| Formula | Space group | Case | Functional | Remark | Surface energy [J/m2] |
|---|---|---|---|---|---|
| intermetallic Pd2AuIn2 | P4/mbm | (100) slab, 11.1 Å film | r2SCAN | - | 1.2 |
| intermetallic PtSn2 | P2_1/c | (001) slab, 12.0 Å film | HSE06 | doubtful: it includes the strain energy of another functional's geometry | 0.7 |
| Rb2VCl3F | Immm | (100) slab, 10.5 Å film | r2SCAN+D3(BJ)-ATM | not the ground state | 0.4 |
| intermetallic IrIn5 | I4/mcm | (100) slab, 10.6 Å film | BEEF-vdW | doubtful: it includes the strain energy of another functional's geometry | 0.5 |
| ytterbium ruthenium germanide (YbRu2Ge2) | I4/mmm | (100) slab, 4.2 Å film | MACE-MPA-0 (machine-learned potential) | - | 1.5 |
| hafnium selenide (Hf3Se) | Cmcm | (010) slab, 10.2 Å film | N12 | doubtful: it includes the strain energy of another functional's geometry | 2.2 |
| scandium cobalt tin germanide (ScCo4Sn2Ge4) | I-42m | (100) slab, 9.7 Å film | r2SCAN | - | 1.5 |
| oP10-chromium tetraboride | - | (001) slab, 5.7 Å film | r2SCAN+rVV10 | - | 3.6 |
| intermetallic HfZrAg2 | P4mm | (110) slab, 4.8 Å film | HSE06 | doubtful: it includes the strain energy of another functional's geometry | 1.6 |
| magnesium ruthenium cobalt silicide (MgRuCoSi) | F-43m | (110) slab, 10.3 Å film | r2SCAN+rVV10 | doubtful: it includes the strain energy of another functional's geometry | 2.2 |
| cesium gold germanide (Cs3AuGe4) | Pmmn | (100) slab, 7.1 Å film | r2SCAN | - | 0.3 |
| Cd4HgS4Se | R3m | (11-20) surface, 6.2 Å film | PET-OMAD-S (machine-learned potential) | - | 0.4 |
| niobium palladium silicide (Nb2PdSi2) | P4/mbm | (100) slab, 12.8 Å film | vdW-DF2 | doubtful: it includes the strain energy of another functional's geometry | 1.8 |
| intermetallic Ti2CoCu | P4mm | (110) slab, 6.4 Å film | r2SCAN | - | 2.0 |
| intermetallic TaPt | P4/mmm | (110) slab, 5.9 Å film | MACE-MPA-0 (machine-learned potential) | - | 2.5 |
| W3Mo3Al2 | R32 | (10-10) surface, 8.1 Å film | LDA | doubtful: it includes the strain energy of another functional's geometry | 3.5 |